{"compound": "RbNaTiO3", "space_group": "Cmcm", "method": "r2SCAN meta-GGA", "ρ [g/cm^3]": 3.80, "E_compound − E_competing phases [meV/atom]": -29, "atomisation energy per atom [eV/atom]": 5.17}
{"compound": "Zr2GaAl3", "space_group": "P63/mmc", "method": "r2SCAN meta-GGA", "ρ [g/cm^3]": 5.30, "atomisation energy per atom [eV/atom]": 4.77, "total density of states (TDOS) at E_F [per eV per atom]": 0.263}